Simulation summary

gas-phase oxidative addition Ru(chd)(CO)2 + HBr → RuH(chd)Br(CO)2, chd: 1,3-cyclohexadiene
functional: ωB97X-D3(BJ)
remark: the path may end in a higher isomer of the product
partial charge on the product's ruthenium atom (Hirshfeld scheme): 0.30 e

gas-phase reaction of Ru(C6H6) with SiHCl3 giving the oxidative-addition product RuH(SiCl3)(C6H6)
functional: ωB97X-D3(BJ)
remark: an atom bridges the metal and another atom in the product
partial charge on the product's ruthenium atom (Hirshfeld scheme): 0.17 e